{"compound": "triclinic Ni2HTeO6", "space_group": "P1", "method": "r2SCAN", "shear modulus [GPa]": 58, "Young's modulus [GPa]": 149}
{"compound": "orthorhombic Ba4Cu2O7", "space_group": "Cmmm", "method": "r2SCAN", "shear modulus [GPa]": 27, "Young's modulus [GPa]": 67}
{"compound": "monoclinic CaLaNiFeO6", "space_group": "Pc", "method": "r2SCAN", "shear modulus [GPa]": 82, "Young's modulus [GPa]": 212}
{"compound": "monoclinic Ag2MgGeO4", "space_group": "Pc", "method": "r2SCAN", "shear modulus [GPa]": 19, "Young's modulus [GPa]": 53}
{"compound": "monoclinic MoSb2O4(TeO3)2", "space_group": "C2/c", "method": "r2SCAN+rVV10", "shear modulus [GPa]": 14, "Young's modulus [GPa]": 38}
{"compound": "Mg(NO3)2", "space_group": "Pa-3", "method": "r2SCAN", "shear modulus [GPa]": 13, "Young's modulus [GPa]": 36}
{"compound": "tetragonal Ni2GaGe3", "space_group": "P-4m2", "method": "r2SCAN", "shear modulus [GPa]": 44, "Young's modulus [GPa]": 118}
{"compound": "monoclinic Th2Zr2N3", "space_group": "C2/m", "method": "r2SCAN", "shear modulus [GPa]": 89, "Young's modulus [GPa]": 227}